crystal  case  functional  remark  result
interstitial Cl near the interface of amorphous HfO2 on amorphous InGaZn4O7  3.2 Å into the amorphous InGaZn4O7 from interface 2, bonded to 3 Hf + 1 In + 1 Zn at charge +3, bonded to 2 Zn at charge -1  HSE06  one site in one model; the glass itself may hold the carrier; includes a wider rearrangement of the stack; involves a charge at which the stack's own anions bond to each other; not converged with the cell's size; its depth differs with its charge; this method missed its lab check  transition level above valence band of amorphous InGaZn4O7 (+3/+2) 0.51 eV; transition level below conduction band of amorphous InGaZn4O7 (+3/+2) 1.96 eV; transition level above valence band of amorphous HfO2 (+3/+2) 0.54 eV; transition level below conduction band of amorphous HfO2 (+3/+2) 5.02 eV; transition level above valence band of amorphous InGaZn4O7 (+2/+1) 0.84 eV; transition level below conduction band of amorphous InGaZn4O7 (+2/+1) 1.63 eV
interstitial-type In defect near the boundary of non-crystalline Al2O3 on non-crystalline InGaZn4O7  4.6 Å into the amorphous Al2O3 from interface 1, bonded to 5 O at charge +3, bonded to 1 Al + 3 O at charge +1  HSE06  one site in one model; a metastable level; not converged with the cell's size; this method missed its lab check  transition level above valence band of amorphous InGaZn4O7 (+2/+1) 2.14 eV; transition level below conduction band of amorphous InGaZn4O7 (+2/+1) 0.33 eV; transition level above valence band of amorphous Al2O3 (+2/+1) 2.25 eV; transition level below conduction band of amorphous Al2O3 (+2/+1) 3.18 eV